DFT results

Task: estimate the HSE06 hybrid DFT result for missing O atom with 2 H atoms added, near the boundary of amorphous HfO2 on amorphous In2O3 (at a depth of 1.3 Å in amorphous In2O3 from interface 1) (remark: one site in one model; a nearby site is lower; a lower state of another sort isn't counted; a lower structure may be missing; the passivant doesn't stay bonded at the defect; not checked against measurements).
Answer: dissociation energy into 2 separate interstitial H atoms 4.9 Å into amorphous In2O3 (positive if bound), Fermi level at the valence band maximum of amorphous In2O3 -2.11 eV, E_B (bound if positive) relative to 2 separate interstitial H atoms at 4.9 Å in a-In2O3, for E_F = E_midgap(a-In2O3) -2.11 eV and binding energy relative to 2 separated H interstitials 4.9 Å deep in amorphous In2O3 (positive for binding), with the Fermi level at the a-In2O3 CBM -2.11 eV